DFT results

Formula	Symmetry	System	Functional	Remark	Result
Pt2BiSb	P-6m2	-	rMS-RPBEl	-	DOS within ~0.4 eV of E_F 0.490 states/eV per atom
Hf2Pd3Ag	P4mm	neutral Hf on the Pd site (next to 1 Ag, 5 Hf and 4 Pd), 24-atom supercell	r2SCAN+SOC	-	DOS within ~0.4 eV of E_F 0.482 states/eV per atom
Ba4AgIn	P4/mmm	Ag-site Pb, substitution level 1/4	OFR2	-	DOS within ~0.4 eV of E_F 0.942 states/eV per atom
Hf3Ti2Se10	P-3m1	neutral Se vacancy (site 2 of 5), 45-atom supercell	rVV10	-	DOS within ~0.4 eV of E_F 0.358 states/eV per atom
SrTa3O6	R3m	W substituting for Ta, 1 in 15	r2SCAN+SOC	-	DOS within ~0.4 eV of E_F 0.370 states/eV per atom
Y4PtGa3	Cm	-	HSE06	-	DOS within ~0.4 eV of E_F 0.550 states/eV per atom
Ca2RhPt3Si4	P-4m2	neutral Pt vacancy (4-fold site), 40-atom cell	PBEsol	-	DOS within ~0.4 eV of E_F 0.416 states/eV per atom
V2SnO6	P-31m	neutral vanadium vacancy, 27-atom supercell	AM05	-	DOS within ~0.4 eV of E_F 0.360 states/eV per atom; net μ_spin per cell 0.006 μ_B; largest local magnetic moment (spin contribution) 0.002 μ_B
CrFe4Ir	F-43m	neutral Ir vacancy, 24-atom supercell	r²SCAN	doubtful: the cells may be in different spin or electronic states, so their differences needn't come from the stated change	DOS within ~0.4 eV of E_F 1.002 states/eV per atom; spin polarization near E_F 16.39 %; net μ_spin per cell 48.62 μ_B; largest local magnetic moment (spin contribution) 2.559 μ_B
MgCo2P2	I4/mmm	Mg-site In, substitution level 1/5	r²SCAN	-	DOS within ~0.4 eV of E_F 0.576 states/eV per atom
TaNb4N5	Cm	N-site O (site 4 of 5), 20% O-doped	AM05	-	DOS within ~0.4 eV of E_F 0.326 states/eV per atom
HfZr2PtTe8	P3m1	Te-site Se (site 3 of 8), substitution level 1/32	r2SCAN+D3(BJ)+SOC	-	DOS within ~0.4 eV of E_F 0.240 states/eV per atom
Fe3B2	P4/mbm	Fe-site Ni (4-fold site), substitution level 1/24	WC	-	DOS within ~0.4 eV of E_F 0.748 states/eV per atom; spin polarization near E_F -22.12 %; net μ_spin per cell 44.27 μ_B; largest local magnetic moment (spin contribution) 2.169 μ_B
WIr2Al	P4/mmm	-	HSE06	-	DOS within ~0.4 eV of E_F 0.178 states/eV per atom; Hill-averaged shear modulus G_H 193.6 GPa; polycrystalline Young's modulus (Hill) 481.6 GPa; elastic constant C11 636.1 GPa; elastic constant C12 130.6 GPa; elastic constant C13 200.1 GPa
WPO5	C2/c	O-site N (site 1 of 3), substitution level 1/20	HSE06	-	DOS within ~0.4 eV of E_F 0.224 states/eV per atom
InHf5N4	C2/m	-	optB88-vdW	-	DOS within ~0.4 eV of E_F 0.532 states/eV per atom
HfTi3P2	I4mm	neutral P vacancy (next to 1 Hf and 8 Ti), 30-atom supercell	HSE06	-	DOS within ~0.4 eV of E_F 0.499 states/eV per atom
MgIrPtZn	F-43m	neutral N interstitial, 32-atom supercell	HSE06	-	DOS within ~0.4 eV of E_F 0.270 states/eV per atom
brannerite (UTi2O6)	-	-	PBEsol	doubtful	DOS within ~0.4 eV of E_F 0.784 states/eV per atom; spin polarization near E_F 78.08 %
SnSi3CGe3	R3m	-	LDA	-	DOS within ~0.4 eV of E_F 0.047 states/eV per atom
CrAl2	Cmcm	Al-site Sn (next to 8 Al and 6 Cr), substitution level 1/32	r2SCAN+rVV10	-	DOS within ~0.4 eV of E_F 0.336 states/eV per atom; spin polarization near E_F -2.27 %; net μ_spin per cell 0.378 μ_B; largest local magnetic moment (spin contribution) 2.413 μ_B
Sc2PdZn5	P2_1/m	-	r²SCAN	-	DOS within ~0.4 eV of E_F 0.431 states/eV per atom
NbMo2Pt	P42/mmc	neutral Nb vacancy, 32-atom cell	r2SCAN+SOC	-	DOS within ~0.4 eV of E_F 1.010 states/eV per atom
La6YS8	I4/mmm	neutral S vacancy (5-fold site), 30-atom supercell	PBEsol	-	DOS within ~0.4 eV of E_F 0.526 states/eV per atom